formula & space group & case & method & remark & result \\
\hline
(110) bcc iron surface & Im-3m, #229 & 8.0 Å thick & GGA-PBEsol & - & near-Fermi-level density of states (DOS, window half-width ≈ 0.2 eV) 1.196 states/eV per atom; DOS spin polarization near EF 3.48 %; maximum local spin moment 2.563 μ_B \\
Pt2Mo-type Ni₂V & Immm, #71 & - & r²SCAN & - & near-Fermi-level density of states (DOS, window half-width ≈ 0.2 eV) 0.812 states/eV per atom; average Fermi velocity 3.653 10⁵ m/s \\
AsAuClLi & Pmmn, #59 & - & GGA-PBE & doubtful: the k-mesh, or the interpolation on it, may be too coarse & near-Fermi-level density of states (DOS, window half-width ≈ 0.2 eV) 0.166 states/eV per atom \\
AuCu₅ & - & (001) slab, parent-cubic {111} orientation, with a thickness of about 13 Å & r²SCAN & - & near-Fermi-level density of states (DOS, window half-width ≈ 0.2 eV) 0.294 states/eV per atom \\